formula, case, theory, remark, Fermi contact hyperfine coupling a_iso of ¹⁷O [MHz], anisotropic ¹⁷O hyperfine coupling constant b (A∥ = a + 2b) [MHz], ¹⁷O quadrupole coupling constant [MHz], Voronoi atomic spin population ρ [electrons]
ferroelectric orthorhombic hafnium(IV) oxide, "N_{O}–Sc_{Hf} pair, charge +1, spin 1/2, on the O site with 3 Hf at a mean 2.10 Å, about C1 symmetry, nucleus: O with 1 N at 1.39 Å, 2 Hf at 2.20 to 2.41 Å and 1 Sc at 2.27 Å, 1.39 Å from the atom with the most spin", DD-PBE0 on HSE06 geometries, the electron may be partly the host's own, -10.6, -22.6, -11.2, 0.123